First-principles data

HfAgSi [P-6m2]; DFT (PBEsol); resistivity times mean free path, ρλ (along c): 13.40 10⁻¹⁶ Ω m²
ZrCuSn [P6_3mc]; DFT (r2SCAN); resistivity times mean free path, ρλ (along c): 11.55 10⁻¹⁶ Ω m²
ordered AgZn0.5Cd0.5 [I-4m2]; DFT (PBEsol) (remark: doubtful); resistivity times mean free path, ρλ (along c): 13.25 10⁻¹⁶ Ω m²
Ni3ZnSi2 [P6/mmm]; DFT (r2SCAN); resistivity times mean free path, ρλ (along c): 6.173 10⁻¹⁶ Ω m²
BaCuSn3 [I4mm]; DFT (r2SCAN); resistivity times mean free path, ρλ (along c): 81.14 10⁻¹⁶ Ω m²
BaMgGa [P4/nmm], using the BaMgSi cell parameters; DFT (r2SCAN); resistivity times mean free path, ρλ (along c): 137.8 10⁻¹⁶ Ω m²
Sc2O [P6_3mc]; DFT (r2SCAN); resistivity times mean free path, ρλ (along c): 15.31 10⁻¹⁶ Ω m²
Mg2B [P-3m1]; DFT (r2SCAN); resistivity times mean free path, ρλ (along c): 16.38 10⁻¹⁶ Ω m²
Ca2Pt3Ag [R-3m], using the Ca2Pt3Cu cell parameters; DFT (r2SCAN); resistivity times mean free path, ρλ (along c): 16.19 10⁻¹⁶ Ω m²
WCuAl4 [P4/mmm]; DFT (r2SCAN); resistivity times mean free path, ρλ (along c): 15.68 10⁻¹⁶ Ω m²
Sc3Ag2 [P-3m1]; DFT (r2SCAN); resistivity times mean free path, ρλ (along c): 15.71 10⁻¹⁶ Ω m²
TiNbC [R-3m]; DFT (r2SCAN); resistivity times mean free path, ρλ (along c): 21.94 10⁻¹⁶ Ω m²
LaZnSn2Si [I4mm], on the lattice of LaZnAl2Si; DFT (r2SCAN); resistivity times mean free path, ρλ (along c): 18.75 10⁻¹⁶ Ω m²
BaLaAu2Zn2 [P-3m1]; DFT (r2SCAN); resistivity times mean free path, ρλ (along c): 37.71 10⁻¹⁶ Ω m²
SrPdCu2 [R-3m], on the lattice of SrAgCu2; DFT (PBEsol); resistivity times mean free path, ρλ (along c): 26.80 10⁻¹⁶ Ω m²
BaAgGe3 [I4mm]; DFT (r2SCAN); resistivity times mean free path, ρλ (along c): 92.40 10⁻¹⁶ Ω m²
HfTaCu [P4/mmm]; DFT (r2SCAN); resistivity times mean free path, ρλ (along c): 14.79 10⁻¹⁶ Ω m²
Y2Al2Se [R-3m]; DFT (r2SCAN); resistivity times mean free path, ρλ (along c): 28.82 10⁻¹⁶ Ω m²
ScAu2AgGa2 [P-3m1]; DFT (r2SCAN); resistivity times mean free path, ρλ (along c): 10.30 10⁻¹⁶ Ω m²
YAu2AgGa2 [P-3m1]; DFT (r2SCAN); resistivity times mean free path, ρλ (along c): 11.86 10⁻¹⁶ Ω m²
CuNi2InSb [P3m1]; DFT (r2SCAN); resistivity times mean free path, ρλ (along c): 22.65 10⁻¹⁶ Ω m²
TiTa2W3 [P4/mmm]; DFT (r2SCAN); resistivity times mean free path, ρλ (along c): 7.039 10⁻¹⁶ Ω m²
Pt5Al [P4/mmm]; DFT (PBEsol); resistivity times mean free path, ρλ (along c): 11.17 10⁻¹⁶ Ω m²; Poisson's ratio (Hill average): 0.374; longitudinal speed of sound in a polycrystal: 4.330 km/s; transverse speed of sound in a polycrystal: 1.944 km/s; elastic Debye temperature: 266.4 K
Ti2RuNiAl2 [P-6m2]; DFT (r2SCAN); resistivity times mean free path, ρλ (along c): 10.13 10⁻¹⁶ Ω m²
AuIn2 [I4/mcm]; DFT (r2SCAN); resistivity times mean free path, ρλ (along c): 12.93 10⁻¹⁶ Ω m²
SrZn4 [I4/mmm]; DFT (PBEsol); resistivity times mean free path, ρλ (along c): 12.42 10⁻¹⁶ Ω m²
MgTiZr2C [P4/mmm], using the MgScZr2C cell parameters; DFT (PBEsol); resistivity times mean free path, ρλ (along c): 14.21 10⁻¹⁶ Ω m²
Cu3Se2 [R32]; DFT (r2SCAN); resistivity times mean free path, ρλ (along c): 9.981 10⁻¹⁶ Ω m²
GePdNi2Si2 [P4mm], on the lattice of PtPdNi2Si2; DFT (r2SCAN); resistivity times mean free path, ρλ (along c): 10.04 10⁻¹⁶ Ω m²
Ti3InSi2 [P4/mmm], using the Ti3InAl2 cell parameters; DFT (PBEsol); resistivity times mean free path, ρλ (along c): 31.99 10⁻¹⁶ Ω m²
BaIr2As2 [I4/mmm]; DFT (r2SCAN); resistivity times mean free path, ρλ (along c): 14.57 10⁻¹⁶ Ω m²
ScNbAs [P4/nmm]; DFT (PBEsol); resistivity times mean free path, ρλ (along c): 30.76 10⁻¹⁶ Ω m²